formula	symmetry	case	functional	p-type power factor anisotropy at 900 K (AMSET, best-axis peak over worst-axis value at the same doping)	figure of merit zT at 900 K and optimal hole doping, using an assumed value of κl	DP constant for holes [eV]	electronic dielectric constant supplied to AMSET	ε_static as supplied to AMSET	effective POP energy [meV]
Zn5Se4S	R3m	temperature: 900, carriers: holes, doping: 19	DFT-r2SCAN	2.2	0.49	2.2	6.2	9.3	33